formula, space group, system, functional, result
B₆C, R3̄m, "Ga_{C}, 1/8 substitution", PBEsol, substitution energy 0.36 eV
InZnAsSe, R3m, "(112̄0) slab, d_slab = 16.7 Å", HISS, ionization potential 5.80 eV